Relaxed structures from a DFT study of Al at the coincidence interface of Ir(111) with Ti(0001)

They can include metastable forms and reference structures, such as a clean host or a free molecule. Learned potentials proposed many of the starting structures, and made any amorphous part.

A slab (AlIr95Ti52, net moment 14.1 μB), relaxed in r2SCAN with the first 29 atoms held:
148
Lattice="10.8748 0 0 -5.4374 9.4178 0 0 0 33.02" pbc="T T F"
Ti -0.003 6.283 13.247
Ti 9.043 0.296 13.292
Ti 1.164 1.442 13.292
Ti 4.13 2.063 13.284
Ti 7.022 2.554 13.284
Ti -1.007 3.311 13.296
Ti 2.098 4.223 13.311
Ti 5.151 4.813 13.284
Ti -2.836 5.494 13.311
Ti 3.072 6.899 13.296
Ti 6.096 7.692 13.292
Ti -2.074 8.638 13.296
Ti 0.731 9.131 13.311
Ir 4.12 0.722 15.404
Ir 6.867 0.849 15.409
Ir 2.732 3.05 15.409
Ir 5.435 3.143 15.382
Ir 0.083 3.153 15.443
Ir 8.189 3.216 15.404
Ir -1.328 5.503 15.405
Ir 1.335 5.525 15.405
Ir 3.995 5.492 15.404
Ir 6.705 5.531 15.409
Ir -2.756 7.773 15.443
Ir -0.016 7.82 15.405
Ir 2.665 7.922 15.443
Ir 1.378 0.697 15.53
Ir 9.582 0.853 15.53
Ir 5.344 7.88 15.53
Ti 2.895 0.736 6.529
Ti 5.83 1.442 6.531
Ti 8.768 2.138 6.53
Ti 0.818 2.89 6.497
Ti 3.762 3.628 6.531
Ti 6.69 4.327 6.531
Ti -1.265 5.057 6.498
Ti 1.669 5.794 6.499
Ti 4.617 6.521 6.53
Ti -3.353 7.245 6.496
Ti -0.436 7.966 6.499
Ti 2.505 8.681 6.497
Ti 5.426 9.412 6.512
Ti -0.01 6.272 8.648
Ti 9.199 0.437 8.681
Ti 1.207 1.217 8.68
Ti 4.16 1.928 8.685
Ti 7.104 2.638 8.685
Ti -0.86 3.377 8.66
Ti 2.058 4.094 8.656
Ti 5.019 4.832 8.686
Ti -2.93 5.574 8.656
Ti 2.924 6.986 8.659
Ti 5.879 7.747 8.678
Ti -2.094 8.458 8.659
Ti 0.847 9.153 8.656
Ti 2.87 0.744 11.038
Ti 5.809 1.417 11.048
Ti 8.787 2.119 11.038
Ti 0.833 2.97 11.012
Ti 3.751 3.673 11.047
Ti 6.735 4.326 11.047
Ti -1.246 5.037 10.996
Ti 1.69 5.825 10.996
Ti 4.638 6.555 11.039
Ti -3.291 7.204 11.012
Ti -0.461 7.974 10.996
Ti 2.438 8.66 11.013
Ti 5.432 9.416 11.077
Ir 5.451 0.018 17.703
Ir 8.161 0.049 17.726
Ir 1.392 2.332 17.724
Ir 4.093 2.348 17.706
Ir -1.35 2.4 17.725
Ir 6.796 2.38 17.707
Ir 0.018 4.713 17.706
Ir 2.721 4.692 17.7
Ir 5.417 4.701 17.707
Ir 8.135 4.72 17.7
Ir -1.372 7.051 17.698
Ir 1.347 7.088 17.697
Ir 4.03 7.054 17.733
Ir 6.761 7.051 17.732
Ir -2.691 9.393 17.728
Ir -0.001 0.013 17.763
Ir 0.004 1.573 19.929
Ir 2.728 1.561 19.925
Ir 5.446 1.572 19.919
Ir 8.163 1.593 19.925
Ir -1.355 3.945 19.927
Ir 1.354 3.923 19.926
Ir 4.069 3.922 19.919
Ir 6.794 3.937 19.919
Ir -2.73 6.288 19.916
Ir -0.001 6.279 19.924
Ir 2.707 6.279 19.916
Ir 5.417 6.281 19.925
Ir -4.078 8.631 19.934
Ir -1.347 8.627 19.922
Ir 1.364 8.639 19.922
Ir 4.073 8.639 19.933
Ir 1.361 0.789 22.149
Ir 4.078 0.788 22.145
Ir 6.797 0.787 22.145
Ir 9.513 0.792 22.149
Ir 2.708 3.147 22.149
Ir 5.436 3.145 22.14
Ir 8.163 3.151 22.148
Ir 4.076 5.495 22.144
Ir 6.796 5.498 22.144
Ir -2.716 7.85 22.148
Ir 5.435 7.85 22.149
Ir 2.714 7.85 22.148
Ir -0.001 3.15 22.165
Ir -1.358 5.498 22.163
Ir 1.356 5.496 22.162
Ir -0.001 7.84 22.152
Ir -0.001 0.001 24.349
Ir 5.435 4.711 24.35
Ir -4.082 7.069 24.349
Ir 4.078 7.067 24.349
Ir 2.72 0.003 24.351
Ir 5.439 0.002 24.357
Ir 8.154 0.006 24.35
Ir -1.361 2.357 24.359
Ir 1.358 2.355 24.36
Ir 4.076 2.358 24.355
Ir 6.797 2.361 24.355
Ir -2.722 4.716 24.36
Al -0.002 4.712 24.379
Ir 2.718 4.713 24.359
Ir -1.36 7.067 24.361
Ir 1.361 7.066 24.361
Ir -0.002 1.583 26.521
Ir 2.718 1.568 26.523
Ir 5.439 1.574 26.524
Ir 8.157 1.568 26.524
Ir -1.344 3.939 26.499
Ir 1.338 3.937 26.5
Ir 4.081 3.929 26.523
Ir 6.791 3.932 26.524
Ir -2.711 6.279 26.523
Ir -0.001 6.26 26.501
Ir 2.71 6.275 26.522
Ir 5.437 6.279 26.519
Ir -4.076 8.638 26.52
Ir -1.363 8.639 26.525
Ir 1.365 8.637 26.525
Ir 4.075 8.637 26.52

A slab (AlIr96Ti52, net moment 11.5 μB), relaxed in r2SCAN with the first 29 atoms held:
149
Lattice="10.8748 0 0 -5.4374 9.4178 0 0 0 33.02" pbc="T T F"
Ti -0.003 6.283 13.247
Ti 9.043 0.296 13.292
Ti 1.164 1.442 13.292
Ti 4.13 2.063 13.284
Ti 7.022 2.554 13.284
Ti -1.007 3.311 13.296
Ti 2.098 4.223 13.311
Ti 5.151 4.813 13.284
Ti -2.836 5.494 13.311
Ti 3.072 6.899 13.296
Ti 6.096 7.692 13.292
Ti -2.074 8.638 13.296
Ti 0.731 9.131 13.311
Ir 4.12 0.722 15.404
Ir 6.867 0.849 15.409
Ir 2.732 3.05 15.409
Ir 5.435 3.143 15.382
Ir 0.083 3.153 15.443
Ir 8.189 3.216 15.404
Ir -1.328 5.503 15.405
Ir 1.335 5.525 15.405
Ir 3.995 5.492 15.404
Ir 6.705 5.531 15.409
Ir -2.756 7.773 15.443
Ir -0.016 7.82 15.405
Ir 2.665 7.922 15.443
Ir 1.378 0.697 15.53
Ir 9.582 0.853 15.53
Ir 5.344 7.88 15.53
Al 8.07 2.301 4.696
Ti 0.796 2.874 6.44
Ti 6.757 4.245 6.443
Ti -1.295 4.956 6.391
Ti 2.514 8.81 6.39
Ti 10.833 0.018 6.455
Ti 2.842 0.728 6.549
Ti 5.924 1.488 6.457
Ti 3.804 3.644 6.49
Ti 1.623 5.757 6.494
Ti 4.623 6.588 6.539
Ti -3.276 7.184 6.525
Ti -0.394 8.034 6.507
Ti 8.793 2.141 7.039
Ti 2.121 4.057 8.625
Ti 5.049 4.872 8.646
Ti -2.9 5.45 8.641
Ti -0.072 6.303 8.612
Ti 2.853 6.992 8.609
Ti 0.921 9.226 8.643
Ti 1.119 1.242 8.671
Ti 4.163 1.907 8.65
Ti 5.958 7.764 8.668
Ti -2.069 8.472 8.679
Ti 9.267 0.219 8.81
Ti -0.688 3.513 8.787
Ti 6.93 2.696 8.858
Ti 8.808 2.113 10.945
Ti 2.862 0.759 11.033
Ti 0.891 2.973 11.025
Ti 3.794 3.678 11.036
Ti -1.244 5.075 11.009
Ti 1.678 5.804 10.978
Ti 4.611 6.588 11.016
Ti -3.276 7.188 11.008
Ti -0.443 7.981 10.994
Ti 2.402 8.634 11.02
Ti 5.76 1.383 11.057
Ti 6.715 4.394 11.057
Ti -5.392 9.405 11.085
Ir 5.452 0.018 17.704
Ir 8.162 0.048 17.728
Ir 1.39 2.331 17.727
Ir 4.093 2.349 17.708
Ir -1.35 2.399 17.729
Ir 6.795 2.38 17.708
Ir 0.018 4.713 17.701
Ir 2.72 4.694 17.704
Ir 5.417 4.705 17.707
Ir 8.135 4.721 17.705
Ir -1.373 7.051 17.701
Ir 1.348 7.087 17.701
Ir 4.036 7.059 17.729
Ir 6.754 7.054 17.727
Ir -2.692 9.393 17.729
Ir -0.002 0.005 17.76
Ir 0.004 1.579 19.936
Ir 2.731 1.56 19.927
Ir 5.446 1.573 19.921
Ir 8.162 1.592 19.927
Ir -1.358 3.945 19.923
Ir 1.359 3.922 19.924
Ir 4.072 3.922 19.92
Ir 6.793 3.938 19.921
Ir -2.725 6.287 19.924
Ir -0.001 6.284 19.921
Ir 2.704 6.277 19.923
Ir 5.418 6.281 19.927
Ir -4.076 8.632 19.936
Ir -1.347 8.629 19.923
Ir 1.365 8.641 19.924
Ir 4.072 8.64 19.936
Ir 4.08 0.79 22.147
Ir 6.796 0.79 22.148
Ir 2.718 3.144 22.148
Ir 5.436 3.144 22.142
Ir 8.154 3.147 22.147
Ir 4.076 5.497 22.147
Ir 6.796 5.499 22.148
Ir 1.362 0.789 22.152
Ir 9.513 0.792 22.152
Ir -0.001 3.148 22.151
Ir -1.359 5.499 22.151
Ir 1.358 5.499 22.151
Ir -2.716 7.851 22.152
Ir 0 7.853 22.151
Ir 2.715 7.851 22.152
Ir 5.436 7.851 22.152
Ir -0.001 0.006 24.358
Ir 2.721 0.004 24.358
Ir 5.439 0.006 24.359
Ir 8.155 0.006 24.359
Ir -1.36 2.363 24.358
Ir 1.36 2.36 24.359
Ir 4.079 2.359 24.357
Ir 6.796 2.362 24.357
Ir -2.72 4.716 24.36
Ir -0.001 4.715 24.361
Ir 2.718 4.713 24.359
Ir 5.435 4.713 24.357
Ir -4.079 7.068 24.359
Ir -1.358 7.069 24.361
Ir 1.358 7.068 24.361
Ir 4.076 7.068 24.358
Ir 0.001 1.575 26.53
Ir 2.719 1.574 26.529
Ir 5.44 1.575 26.529
Ir 8.158 1.575 26.529
Ir -1.361 3.93 26.531
Ir 1.358 3.928 26.532
Ir 4.078 3.927 26.529
Ir 6.796 3.931 26.529
Ir -2.719 6.287 26.532
Ir 0 6.284 26.532
Ir 2.72 6.282 26.531
Ir 5.437 6.284 26.529
Ir -4.078 8.639 26.53
Ir -1.358 8.64 26.531
Ir 1.362 8.637 26.532
Ir 4.079 8.638 26.53

A slab (AlIr96Ti52, net moment 11.6 μB), relaxed in r2SCAN with the first 29 atoms held:
149
Lattice="10.8748 0 0 -5.4374 9.4178 0 0 0 33.02" pbc="T T F"
Ti -0.003 6.283 13.247
Ti 9.043 0.296 13.292
Ti 1.164 1.442 13.292
Ti 4.13 2.063 13.284
Ti 7.022 2.554 13.284
Ti -1.007 3.311 13.296
Ti 2.098 4.223 13.311
Ti 5.151 4.813 13.284
Ti -2.836 5.494 13.311
Ti 3.072 6.899 13.296
Ti 6.096 7.692 13.292
Ti -2.074 8.638 13.296
Ti 0.731 9.131 13.311
Ir 4.12 0.722 15.404
Ir 6.867 0.849 15.409
Ir 2.732 3.05 15.409
Ir 5.435 3.143 15.382
Ir 0.083 3.153 15.443
Ir 8.189 3.216 15.404
Ir -1.328 5.503 15.405
Ir 1.335 5.525 15.405
Ir 3.995 5.492 15.404
Ir 6.705 5.531 15.409
Ir -2.756 7.773 15.443
Ir -0.016 7.82 15.405
Ir 2.665 7.922 15.443
Ir 1.378 0.697 15.53
Ir 9.582 0.853 15.53
Ir 5.344 7.88 15.53
Al 5.034 7.039 4.687
Ti 6.631 4.428 6.428
Ti 1.728 5.834 6.428
Ti -3.453 7.24 6.412
Ti 2.622 8.633 6.389
Ti 5.438 9.333 6.437
Ti 2.898 0.712 6.5
Ti 5.833 1.52 6.523
Ti 8.819 2.102 6.539
Ti 0.853 2.975 6.526
Ti 3.783 3.679 6.461
Ti -1.339 5.053 6.519
Ti -0.374 7.946 6.502
Ti 4.608 6.519 7.043
Ti 7.17 2.692 8.65
Ti 2.158 4.188 8.641
Ti -3.027 5.615 8.644
Ti -0.009 6.215 8.629
Ti -2.056 8.425 8.62
Ti 0.892 9.231 8.605
Ti 9.236 0.36 8.667
Ti 1.197 1.254 8.652
Ti 4.111 1.925 8.654
Ti -0.849 3.377 8.681
Ti 5.07 4.628 8.814
Ti 2.731 7.066 8.794
Ti 6.029 7.899 8.847
Ti 4.638 6.554 10.946
Ti 2.856 0.707 11.023
Ti 5.799 1.449 11.031
Ti 8.786 2.109 11.036
Ti 0.857 2.987 11.004
Ti -1.26 5.044 10.992
Ti 1.656 5.807 11.016
Ti -3.226 7.193 11.024
Ti -0.423 7.99 10.977
Ti 2.418 8.714 11.016
Ti -0.014 0.064 11.082
Ti 3.72 3.639 11.061
Ti 6.78 4.318 11.055
Ir 5.451 0.017 17.703
Ir 8.162 0.048 17.727
Ir 1.389 2.33 17.727
Ir 4.092 2.348 17.707
Ir -1.35 2.399 17.729
Ir 6.795 2.379 17.708
Ir 0.018 4.713 17.701
Ir 2.72 4.693 17.705
Ir 5.417 4.704 17.708
Ir 8.134 4.721 17.704
Ir -1.373 7.05 17.701
Ir 1.348 7.086 17.701
Ir 4.036 7.058 17.729
Ir 6.754 7.053 17.728
Ir -2.693 9.391 17.729
Ir -0.002 0.004 17.76
Ir 0.003 1.578 19.936
Ir 2.73 1.56 19.926
Ir 5.445 1.572 19.921
Ir 8.161 1.592 19.927
Ir -1.359 3.944 19.923
Ir 1.358 3.921 19.924
Ir 4.071 3.921 19.92
Ir 6.793 3.937 19.921
Ir -2.726 6.286 19.924
Ir -0.001 6.283 19.921
Ir 2.703 6.276 19.924
Ir 5.418 6.28 19.927
Ir -4.078 8.632 19.936
Ir -1.348 8.628 19.922
Ir 1.364 8.64 19.924
Ir 4.071 8.639 19.936
Ir 4.079 0.789 22.147
Ir 6.796 0.789 22.147
Ir 2.717 3.143 22.148
Ir 5.436 3.143 22.142
Ir 8.153 3.146 22.147
Ir 4.075 5.495 22.147
Ir 6.795 5.498 22.148
Ir 1.361 0.788 22.152
Ir 9.513 0.791 22.152
Ir -0.001 3.147 22.151
Ir -1.36 5.498 22.151
Ir 1.357 5.498 22.151
Ir -2.717 7.85 22.151
Ir 5.435 7.85 22.152
Ir -0.001 7.851 22.151
Ir 2.714 7.85 22.152
Ir -0.002 0.005 24.358
Ir 2.72 0.003 24.358
Ir 5.438 0.004 24.359
Ir 8.154 0.005 24.359
Ir -1.361 2.361 24.358
Ir 1.359 2.358 24.359
Ir 4.078 2.357 24.357
Ir 6.795 2.36 24.357
Ir -2.721 4.715 24.359
Ir -0.002 4.714 24.361
Ir 2.716 4.711 24.359
Ir 5.434 4.712 24.357
Ir -4.08 7.067 24.359
Ir -1.359 7.067 24.361
Ir 1.358 7.066 24.361
Ir 4.075 7.066 24.358
Ir -0.001 1.574 26.53
Ir 2.718 1.573 26.529
Ir 5.439 1.574 26.529
Ir 8.156 1.574 26.529
Ir -1.362 3.929 26.531
Ir 1.357 3.927 26.531
Ir 4.077 3.926 26.529
Ir 6.795 3.93 26.529
Ir -2.72 6.285 26.532
Ir -0.001 6.283 26.532
Ir 2.719 6.28 26.531
Ir 5.436 6.283 26.529
Ir -4.079 8.637 26.529
Ir -1.359 8.639 26.531
Ir 1.361 8.636 26.532
Ir 4.077 8.636 26.53

A slab (AlIr96Ti52, net moment 11.3 μB), relaxed in r2SCAN with the first 29 atoms held:
149
Lattice="10.8748 0 0 -5.4374 9.4178 0 0 0 33.02" pbc="T T F"
Ti -0.003 6.283 13.247
Ti 9.043 0.296 13.292
Ti 1.164 1.442 13.292
Ti 4.13 2.063 13.284
Ti 7.022 2.554 13.284
Ti -1.007 3.311 13.296
Ti 2.098 4.223 13.311
Ti 5.151 4.813 13.284
Ti -2.836 5.494 13.311
Ti 3.072 6.899 13.296
Ti 6.096 7.692 13.292
Ti -2.074 8.638 13.296
Ti 0.731 9.131 13.311
Ir 4.12 0.722 15.404
Ir 6.867 0.849 15.409
Ir 2.732 3.05 15.409
Ir 5.435 3.143 15.382
Ir 0.083 3.153 15.443
Ir 8.189 3.216 15.404
Ir -1.328 5.503 15.405
Ir 1.335 5.525 15.405
Ir 3.995 5.492 15.404
Ir 6.705 5.531 15.409
Ir -2.756 7.773 15.443
Ir -0.016 7.82 15.405
Ir 2.665 7.922 15.443
Ir 1.378 0.697 15.53
Ir 9.582 0.853 15.53
Ir 5.344 7.88 15.53
Al 5.093 1.716 4.689
Ti 6.639 4.224 6.417
Ti -0.425 8.089 6.387
Ti 2.483 8.703 6.441
Ti 2.994 0.794 6.45
Ti 8.733 2.147 6.464
Ti 0.85 2.905 6.466
Ti 3.808 3.565 6.472
Ti -1.308 5.025 6.497
Ti 1.669 5.86 6.517
Ti 4.698 6.468 6.543
Ti -3.318 7.315 6.52
Ti 5.373 9.41 6.533
Ti 5.848 1.442 7.015
Ti 1.219 1.192 8.647
Ti -0.812 3.34 8.635
Ti 2.071 4.136 8.631
Ti -3 5.588 8.619
Ti -0.09 6.295 8.599
Ti 3.01 7.01 8.646
Ti -2.012 8.537 8.643
Ti 9.111 0.492 8.663
Ti 5.043 4.735 8.671
Ti 5.884 7.765 8.705
Ti 7.255 2.775 8.806
Ti 0.906 8.952 8.768
Ti 3.988 1.985 8.855
Ti 2.822 0.698 11.045
Ti 5.826 1.409 10.964
Ti 0.872 2.973 11.001
Ti -1.258 5.018 10.979
Ti 1.664 5.855 10.973
Ti 4.648 6.531 11.039
Ti -3.267 7.21 11.008
Ti -0.485 7.949 11.002
Ti 2.491 8.647 11.024
Ti 10.85 0.017 11.074
Ti 8.834 2.121 11.053
Ti 3.735 3.731 11.058
Ti 6.73 4.37 11.052
Ir 5.451 0.018 17.703
Ir 8.163 0.047 17.728
Ir 1.389 2.331 17.727
Ir 4.093 2.348 17.708
Ir -1.35 2.399 17.729
Ir 6.795 2.38 17.707
Ir 0.018 4.713 17.701
Ir 2.72 4.694 17.704
Ir 5.417 4.704 17.707
Ir 8.135 4.721 17.704
Ir -1.373 7.051 17.701
Ir 1.348 7.086 17.701
Ir 4.036 7.058 17.729
Ir 6.754 7.054 17.727
Ir -2.692 9.392 17.729
Ir -0.002 0.005 17.76
Ir 0.004 1.578 19.936
Ir 2.73 1.56 19.926
Ir 5.446 1.572 19.92
Ir 8.162 1.592 19.927
Ir -1.359 3.944 19.923
Ir 1.359 3.922 19.924
Ir 4.072 3.922 19.92
Ir 6.793 3.937 19.921
Ir -2.725 6.287 19.924
Ir -0.001 6.283 19.921
Ir 2.703 6.277 19.923
Ir 5.418 6.28 19.927
Ir -4.077 8.632 19.936
Ir -1.348 8.629 19.923
Ir 1.365 8.64 19.924
Ir 4.072 8.639 19.936
Ir 4.08 0.789 22.147
Ir 6.796 0.789 22.147
Ir 2.717 3.143 22.148
Ir 5.436 3.143 22.141
Ir 8.153 3.146 22.147
Ir 4.076 5.496 22.147
Ir 6.796 5.498 22.148
Ir 1.361 0.789 22.151
Ir 9.513 0.791 22.152
Ir -0.001 3.147 22.151
Ir -1.36 5.498 22.151
Ir 1.358 5.498 22.151
Ir -2.716 7.85 22.151
Ir -0.001 7.852 22.151
Ir 2.715 7.85 22.152
Ir 5.435 7.85 22.152
Ir -0.001 0.005 24.358
Ir 2.72 0.004 24.358
Ir 5.438 0.005 24.359
Ir 8.155 0.006 24.359
Ir -1.361 2.362 24.358
Ir 1.359 2.359 24.359
Ir 4.079 2.358 24.357
Ir 6.796 2.361 24.357
Ir -2.721 4.715 24.359
Ir -0.001 4.714 24.361
Ir 2.717 4.712 24.359
Ir 5.435 4.712 24.357
Ir -4.08 7.067 24.359
Ir -1.359 7.068 24.361
Ir 1.358 7.067 24.361
Ir 4.075 7.067 24.358
Ir 0 1.574 26.53
Ir 2.719 1.573 26.529
Ir 5.44 1.574 26.529
Ir 8.157 1.574 26.529
Ir -1.361 3.929 26.531
Ir 1.357 3.927 26.531
Ir 4.078 3.926 26.529
Ir 6.795 3.93 26.529
Ir -2.719 6.286 26.532
Ir 0 6.283 26.532
Ir 2.719 6.281 26.531
Ir 5.436 6.283 26.529
Ir -4.078 8.638 26.529
Ir -1.358 8.639 26.531
Ir 1.362 8.636 26.532
Ir 4.078 8.637 26.53

A slab (AlIr96Ti52, net moment 10.4 μB), relaxed in r2SCAN with the first 29 atoms held:
149
Lattice="10.8748 0 0 -5.4374 9.4178 0 0 0 33.02" pbc="T T F"
Ti -0.003 6.283 13.247
Ti 9.043 0.296 13.292
Ti 1.164 1.442 13.292
Ti 4.13 2.063 13.284
Ti 7.022 2.554 13.284
Ti -1.007 3.311 13.296
Ti 2.098 4.223 13.311
Ti 5.151 4.813 13.284
Ti -2.836 5.494 13.311
Ti 3.072 6.899 13.296
Ti 6.096 7.692 13.292
Ti -2.074 8.638 13.296
Ti 0.731 9.131 13.311
Ir 4.12 0.722 15.404
Ir 6.867 0.849 15.409
Ir 2.732 3.05 15.409
Ir 5.435 3.143 15.382
Ir 0.083 3.153 15.443
Ir 8.189 3.216 15.404
Ir -1.328 5.503 15.405
Ir 1.335 5.525 15.405
Ir 3.995 5.492 15.404
Ir 6.705 5.531 15.409
Ir -2.756 7.773 15.443
Ir -0.016 7.82 15.405
Ir 2.665 7.922 15.443
Ir 1.378 0.697 15.53
Ir 9.582 0.853 15.53
Ir 5.344 7.88 15.53
Al -0.002 6.235 4.559
Ti 0.798 2.965 6.377
Ti -3.283 7.247 6.382
Ti 2.477 8.639 6.382
Ti 10.868 0.006 6.496
Ti 2.904 0.743 6.532
Ti 5.862 1.448 6.54
Ti 8.777 2.155 6.528
Ti 3.748 3.621 6.536
Ti 6.687 4.357 6.535
Ti 4.626 6.53 6.531
Ti -1.219 5.116 6.628
Ti 1.611 5.811 6.621
Ti -0.403 7.914 6.594
Ti 9.172 0.409 8.638
Ti 1.192 1.271 8.636
Ti 5.936 7.757 8.637
Ti 4.194 1.911 8.687
Ti 7.126 2.686 8.687
Ti -0.82 3.343 8.665
Ti 2.038 4.042 8.664
Ti 4.985 4.83 8.686
Ti -2.974 5.63 8.664
Ti 2.954 7.042 8.663
Ti -2.127 8.454 8.658
Ti 0.91 9.164 8.657
Ti -0.005 6.293 8.848
Ti 2.855 0.756 11.031
Ti 5.819 1.425 11.048
Ti 8.789 2.103 11.033
Ti 0.831 2.983 11.003
Ti 3.755 3.67 11.048
Ti 6.729 4.333 11.049
Ti -1.288 4.997 10.995
Ti 1.753 5.814 10.996
Ti 4.659 6.569 11.031
Ti -3.276 7.211 11.003
Ti -0.475 8.039 11
Ti 2.435 8.654 11.002
Ti 10.87 0.005 11.062
Ir 5.451 0.017 17.704
Ir 8.162 0.047 17.727
Ir 1.389 2.331 17.727
Ir 4.093 2.348 17.708
Ir -1.35 2.399 17.729
Ir 6.795 2.38 17.708
Ir 0.018 4.713 17.701
Ir 2.72 4.693 17.704
Ir 5.417 4.704 17.708
Ir 8.135 4.721 17.704
Ir -1.373 7.051 17.701
Ir 1.348 7.086 17.701
Ir 4.036 7.059 17.729
Ir 6.754 7.054 17.727
Ir -2.692 9.392 17.729
Ir -0.002 0.004 17.76
Ir 0.003 1.578 19.936
Ir 2.73 1.56 19.927
Ir 5.445 1.572 19.921
Ir 8.161 1.591 19.927
Ir -1.359 3.944 19.923
Ir 1.359 3.922 19.924
Ir 4.071 3.921 19.921
Ir 6.792 3.937 19.921
Ir -2.726 6.286 19.924
Ir -0.001 6.283 19.921
Ir 2.703 6.277 19.923
Ir 5.418 6.28 19.927
Ir -4.077 8.632 19.936
Ir -1.348 8.629 19.923
Ir 1.364 8.64 19.924
Ir 4.071 8.639 19.936
Ir 4.08 0.789 22.147
Ir 6.796 0.789 22.148
Ir 2.717 3.143 22.148
Ir 5.436 3.143 22.142
Ir 8.153 3.146 22.147
Ir 4.076 5.495 22.148
Ir 6.795 5.498 22.148
Ir 1.361 0.788 22.152
Ir 9.513 0.791 22.152
Ir -0.001 3.147 22.151
Ir -1.36 5.498 22.151
Ir 1.357 5.498 22.151
Ir 5.435 7.85 22.152
Ir -2.717 7.85 22.151
Ir -0.001 7.852 22.151
Ir 2.714 7.85 22.151
Ir -0.001 0.005 24.358
Ir 2.72 0.003 24.358
Ir 5.438 0.004 24.359
Ir 8.154 0.005 24.359
Ir -1.361 2.361 24.358
Ir 1.359 2.358 24.359
Ir 4.078 2.358 24.357
Ir 6.795 2.361 24.357
Ir -2.721 4.715 24.359
Ir -0.002 4.714 24.361
Ir 2.717 4.711 24.359
Ir 5.434 4.712 24.357
Ir -4.08 7.067 24.359
Ir -1.359 7.067 24.361
Ir 1.358 7.067 24.361
Ir 4.075 7.066 24.358
Ir 0 1.574 26.53
Ir 2.718 1.573 26.529
Ir 5.439 1.574 26.529
Ir 8.157 1.574 26.529
Ir -1.362 3.929 26.531
Ir 1.357 3.927 26.531
Ir 4.077 3.926 26.529
Ir 6.795 3.93 26.529
Ir -2.72 6.286 26.532
Ir -0.001 6.283 26.532
Ir 2.719 6.28 26.531
Ir 5.436 6.283 26.529
Ir -4.078 8.637 26.529
Ir -1.359 8.639 26.531
Ir 1.361 8.636 26.532
Ir 4.078 8.637 26.53
